DFT results

1. gas-phase reaction Hf(CH3O)(MeCp)2(CH3) + Si(NH2)4 → Hf(CH3O)(MeCp)(CH3)(NH2) + Si(NH2)3(cyclo[C(CH3)CHCHCHCH]), second reactant: a molecular model of an amino group; surface modeled: silicon nitride: ωB97X-D3(BJ) Hf-C distance (reacting bond in the first reactant) 2.50 Å, Hf-C Mayer bond order (reacting bond in the first reactant) 1.63, Hirshfeld charge on the Hf in the first reactant 0.56 e, Si-N distance (reacting bond in the second reactant) 1.72 Å, Si-N Mayer bond order (reacting bond in the second reactant) 1.18, Hirshfeld charge on the Si in the second reactant 0.46 e
2. gas-phase reaction Hf(MeCp)2(CH3)2 + cyclo[NHSiH2NHSiH2] → Hf(NHSiH2NHSiH2(cyclo[C(CH3)CHCHCHCH]))(MeCp)(CH3)2, second reactant: a molecular model of a silazane ring of two Si; surface modeled: silicon nitride: ωB97X-D3(BJ) (remark: the new group bends back onto the metal, which a surface may not allow) Hf-C distance (broken bond, in the product) 5.37 Å, Hf-C Mayer bond order (broken bond, in the product) 0.00, Hf-N distance (new bond in the product) 2.10 Å, Hf-N Mayer bond order (new bond in the product) 0.94, Si-C distance (new bond in the product) 1.91 Å, Si-C Mayer bond order (new bond in the product) 0.86
3. gas-phase reaction Hf(N(CH3)2)3Cp + cyclo[OSiH2OSiH2] → Hf(OSiH2OSiH2(cyclo[CHCHCHCHCH]))(N(CH3)2)3, second reactant: a molecular model of a siloxane ring of two Si; surface modeled: silica: ωB97X-D3(BJ) Hf-C distance (reacting bond in the first reactant) 2.51 Å, Hf-C Mayer bond order (reacting bond in the first reactant) 1.60, Hirshfeld charge on the Hf in the first reactant 0.63 e, Si-O distance (reacting bond in the second reactant) 1.68 Å, Si-O Mayer bond order (reacting bond in the second reactant) 1.06, Hirshfeld charge on the Si at the reaction site in the second reactant 0.5 e